Calculated properties

With RPBE ΔSCF on r2SCAN+rVV10 geometries, we obtain for a Sn atom (bonded to 4 N, and to 2 Ru of the surface) of intact adsorbed Sn(NMe2)4 on bare Ru(0001) (coverage 0.99 per nm²) (remark: not checked against measurements; partly dissociated, with a bond stretched by over 18%; at best metastable, as a reacted form is lower) a core-level Sn 3d5/2 binding-energy shift (relative to Sn bonded to 4 N in gaseous Sn(NMe2)4, after adding the adsorbate-free surface's work function) of -1.34 eV. With PBEsol ΔSCF on r2SCAN+rVV10 geometries, we obtain for a Sn atom (in C6H18N3Sn; bonded to 3 N, and to Ti of the surface) of reacted Sn(NMe2)4 (split into C6H18N3Sn (on Ti) and C2H6N (on Ti)) on bare (100) face of TiN (coverage 0.86 per nm²) (remark: not checked against measurements; other products may be lower) a core-level Sn 3d5/2 binding-energy shift (relative to Sn bonded to 4 N in gaseous Sn(NMe2)4, after adding the adsorbate-free surface's work function) of -2.40 eV. Calculations on a Sn atom (in Cl3Sn; bonded to 3 Cl, and to Ir of the surface) of reacted SnCl4 (split into Cl3Sn (on Ir) and Cl (on Ir)) on bare Ir(111) surface (coverage 0.98 per nm²) with r2SCAN ΔSCF on r2SCAN+rVV10 geometries (remark: not checked against measurements; other products may be lower) yield a XPS chemical shift of Sn 3d5/2 vs. Sn bonded to 4 Cl in SnCl4(g) (adsorbate-free surface work function added) of -4.01 eV, a Sn 3d5/2 BE shift due to initial-state effects, relative to Sn with bonds to 4 Cl in SnCl4 vapor, with the adsorbate-free surface's WF added of -1.24 eV and a core-hole screening part of ΔE_B(Sn 3d5/2) relative to Sn coordinated by 4 Cl in SnCl4(g), with the adsorbate-free work function Φ added of -2.77 eV. Calculations on a Sn atom (in a molecule with no bond to the surface; bonded to 4 N) of intact adsorbed Sn(NMe2)4 on a-SiO2 with OH coverage of 4.1 nm⁻² (coverage 0.69 per nm²) with r2SCAN ΔSCF on r2SCAN+rVV10 geometries (remark: not checked against measurements; one small patch, and a learned potential made the glass; the surface is metastable, as it has a lower form; at best metastable, as a reacted form is lower) yield a core-level Sn 3d5/2 binding-energy shift (relative to Sn bonded to 4 N in gaseous Sn(NMe2)4) of 0.92 eV, an initial-state part of the Sn 3d5/2 shift (relative to Sn bonded to 4 N in gaseous Sn(NMe2)4) of 1.50 eV and a final-state (screening) part of the Sn 3d5/2 shift (relative to Sn bonded to 4 N in gaseous Sn(NMe2)4) of -0.58 eV.